[r²SCAN+rVV10] amorphous HfO2 with 6.7 F per nm², etch step *HfF4 + HCl(g) → *HfF4-Cl + H (on 1 O), where Cl is shared with Hf (HCl splitting its H-Cl bond), at a site where one Hf atom starts bonded to O at 1.96, O at 2.03, O at 2.03, F at 2.16, F at 2.18, F at 2.25, F at 2.43 Å, 1.19 nm² cell (remark: one patch of a glass that a learned potential made; one site of one small amorphous model; the saddle covers only a later part of the step; the saddle may be that of another motion; the surface is metastable, as it has a lower form): Bader charge of the reacting Hf atom at the transition state = 2.78 e, Bader charge of the reacting O atom at the transition state = -1.35 e, Bader charge of the reacting Cl atom at the transition state = -0.69 e, Bader charge of the reacting H atom at the transition state = 0.62 e